Computed values

At the r²SCAN level, Al3Sc (Pm-3m) (L12 structure, in shear on (001) along [110], other stresses relaxed) (remark: past the first instability in r2SCAN) shows a strain normal to the plane (at 24.5% shear strain) of 7.1 %, a strain normal to the plane (at 28% shear strain) of 8.6 %, a strain normal to the plane (at 31.5% shear strain) of 10.3 % and a strain normal to the plane (at 35% shear strain) of 12.2 %. At the rev-vdW-DF2 level, the loss of one O atom from adsorbed HCHO to the Ir(111) surface, leaving CH2* and O*, at a chlorine precoverage of 7.8 atoms per nm² (1.03 nm² cell) (remark: this method missed its lab check on clean surfaces' barriers; the layer rearranges into a higher form than its reference, and a lower one may exist; an adsorbed state may be short-lived; the barrier may be too high, as the path starts above the reactants' lowest state; the search may have missed a lower arrangement of the layer; a lower path, on which other bonds change too, may exist) shows an activation barrier from the adsorbed reactant of 2.13 eV. At the PBE0-D4//rev-vdW-DF2 level, solid Ga2(C7H10F6NO2)2(Me)4 (C7H10F6NO2 has SMILES COCCNCC([O-])(C(F)(F)F)C(F)(F)F) (molecular crystal, space group P21/c, 2 formula units per primitive cell, hypothetical packing copied from the In analogue) (remark: the same calculation in rev-vdW-DF2 missed its lab check on differences between like compounds; melting and decomposition are ignored; this method overstates metal-organics' vapor pressures, on average over tenfold; the molecule's bonds changed as the crystal relaxed, so its structure may be wrong; the molecule's bonding changes as it leaves the crystal) shows a log10 of the vapor pressure in Pa (25 °C) of 1.4, a log10 of the vapor pressure in Pa (75 °C) of 3.7, a log10 of the vapor pressure in Pa (125 °C) of 5.4 and a sublimation temperature at a vapor pressure of 1 Torr of 312 K. According to r²SCAN, N_i in monoclinic zirconia (P21/c, #14) (net spin 1 μB at charge 0 and 0 μB at charge -1, in a metastable form at charge 0) (remark: one charge is never the lowest (negative U)) has a mass-weighted displacement ΔQ between the charge states (0/-1) of 3.19 amu^½ Å and a largest displacement of an atom between the charge states (0/-1) of 0.36 Å. At the r²SCAN level, a Ga atom (with a share of the trapped electrons; neighbours O at 1.91, 2.09, 2.18 and 2.27 Å; nearest metal Zn at 2.58 Å; 1.52 Å from the defect) at an O vacancy with one H 2.4 Å away (charge -1; as H on metal; the missing O was bonded to 2 Ga and 1 Zn; the metals nearest to the vacant site are Ga at 1.5 Å, Zn at 1.7 Å, Ga at 2.1 Å, Ga at 2.6 Å and Ga at 2.9 Å) in amorphous gallium zinc oxide with an atomic Ga:Zn ratio of 5:1 (remark: such values missed their lab check; a learned potential made the glass; metals trap two of the electrons) shows a quadrupole coupling C_Q of ⁷¹Ga of -23.1 MHz and a field-gradient asymmetry η of 0.70. According to RPBE//r2SCAN+rVV10, the etch step (*GeH)(*Si)2Si(OH) + HF(g) + HF(g) → (*Si)2SiF(OH) + *GeH2 + HF(g) (HF breaking the Si-Ge dimer bond, with a second HF as the proton's relay) on (100) surface of Si0.5Ge0.5 whose dimers each carry OH on silicon and H on germanium, on alternate sides of the row (at the Si that starts bonded to O at 1.66, Si at 2.35, Si at 2.36 and Ge at 2.47 Å, whose 2.47 Å bond breaks, 1.22 nm² cell) (remark: r2SCAN+rVV10 missed its lab check on barriers; a higher saddle may lie on the way; one random arrangement of the alloy) has an activation barrier (from the adsorbed state) of 1.42 eV, a transition-state energy (relative to the separated reactants) of 0.75 eV and a reverse barrier (from the adsorbed products) of 1.76 eV. According to r2SCAN+rVV10, ZnEt2 adsorbed on hydroxylated α-Al2O3(1-102), with 4.1 terminal OH and 4.1 bridging OH per nm² (coverage 0.82 per nm², intact) has a deformation energy of the surface of 1.38 eV, a deformation energy of the adsorbate of 1.83 eV, an interaction energy of the deformed adsorbate and surface of -4.67 eV and a nonlocal dispersion term of the adsorption energy of -0.56 eV. At the ωB97M-V//ωB97X-D3(BJ) level, gaseous Pt(CH3O)F5 (remark: the singlet is spin-contaminated, so the true gap may be twice this; a species has a lower, rearranged form; strong spin-orbit coupling is left out) shows an energy of the singlet relative to the triplet of 2.7 kJ/mol.